Simulation summary

Calculations on ScPd8Bi2 (C2/m, No. 12) with DFT (r2SCAN) yield an unscreened Drude plasma energy of 3.38 eV, a minimum unscreened ħω_p over polarizations of 2.96 eV, a plasmonic quality factor −ε_1/ε_2 at 633 nm of 0.15, a solar absorptance of an opaque sample of 39 %, a visible light transmittance of a 10 nm film of 21 % and a width of the photon-energy range with hyperbolic dispersion of 0.00 eV.
With hybrid DFT (HSE06), we obtain for Li2PbO3 (C2/c) a calculated bandgap of 2.99 eV.